- Cd₄S₃Se (Cm), under biaxial strain of -4.5% in the (001) plane: HSE06@PBE computed band gap 1.61 eV
- Al₄TeSe₂S (P3m1), in the Ga₄TeSe₂S lattice: PBE0@PBE computed minimum vertical band gap 2.742 eV
- PtCoO₂ delafossite, -1.5% [112̄0] uniaxial strain: PET-OMat-S (machine-learned potential) volume 10.4 Å^3/atom
- CdSiP2 (I-42d): PBEsol (remark: without LO-TO splitting) highest Γ-point phonon frequency 476 cm^-1
- FeCoPd₂ (I4̄m2): EAM (force field) (remark: without LO-TO splitting) highest Γ-point phonon frequency 242 cm^-1
- Zn₂SSe (P4̄m2): PBEsol computed band gap 1.35 eV
- CrCoSn2 (P2/m): MACE-MPA-0 (machine-learned potential) lowest ω_opt(Γ) (< 0 if imaginary) 38.90 cm^-1
- AgLiTaNbO₆ (R3), in the NaLiTaNbO₆ lattice: PBEsol CBM effective mass 1.79 mₑ